## potassium lead sulfide K2Pb2S3 [#12]
PET-MAD-S 1.6+D3(BJ) (machine-learned potential) results
V/N: 31.0 Å³ per atom

## perfluoromethane phase II, at 1 GPa
r²SCAN+D3(BJ) results
remark: without LO-TO splitting
ω_max(Γ): 1297 cm-1

## Ru-Pt-Au-Al compound RuPt2AuAl2 [#115]
optB86b-vdW results
formation energy: -0.21 eV atom⁻¹

## CeSH [P63/mmc], on the lattice of CeSeH
PBEsol+SOC results
D(E) averaged from about 0.2 eV below to about 0.2 eV above E_F: 2.277 states/eV per atom
largest single-site spin moment (m_max): 0.862 μB
magnitude of the largest atomic orbital magnetic moment: 0.868 μB

## lutetium scandium gallium sulfide LuScGa4S8 [#12]
GGA-PBEsol results
compression modulus: 74 GPa

## Ge2 Nb1 O8 Sc1 [#82]
PET-MAD-S 1.6+D3(BJ) (machine-learned potential) results
remark: without LO-TO splitting
ω_max(Γ): 799 cm-1

## Cs2 O2 S2 W1 [#15]
SevenNet-l3i5 (machine-learned potential) results
compression modulus: 8 GPa

## Cd6S2SeTe3 [P3m1]
r²SCAN results
remark: without LO-TO splitting
ω_max(Γ): 282 cm-1

## Ba-Mg-Au compound BaMgAu [#129]
r²SCAN results
V/N: 30.6 Å³ per atom

## rubidium mercury selenide Rb2HgSe [#225]
PET-MAD-S 1.6 (machine-learned potential) results
lowest optical phonon frequency at Γ (imaginary shown as negative): 40.54 cm-1

## Eu-Ni-Zn-Al compound EuNiZnAl2 [#107]
GGA-PBEsol results
formation energy: -0.42 eV atom⁻¹

## Au1 Bi1 O1 Te1 [#67]
SCAN results
remark: doubtful: it includes the strain energy of another functional's geometry
formation energy: -0.54 eV atom⁻¹

## MgCd4Se5 [R3m]
GGA-PBEsol results
lowest optical phonon frequency at Γ (imaginary shown as negative): 24.04 cm-1

## La-Pt-Mg-Cd compound La4Pt4MgCd [#12]
GGA-PBEsol results
D(E) averaged from about 0.4 eV below to about 0.4 eV above E_F: 0.673 states/eV per atom
modulus of rigidity (Hill average): 29.88 GPa
VRH-averaged elastic modulus E: 80.90 GPa
maximum zone-centre phonon frequency ω_max of the modelled cell: 285.9 cm-1
excess enthalpy over a mechanical mixture of Immm La2Pt2Mg and Immm La2Pt2Cd: -3.662 meV/atom
isotropic Poisson ratio (VRH): 0.354

## Ca2CdO3 [Immm]
GGA-PBEsol results
V/N: 13.4 Å³ per atom

## Ir-Zn-Al-Ga compound Ir6Zn3Al2Ga [#71]
HSE results
formation energy: -0.68 eV atom⁻¹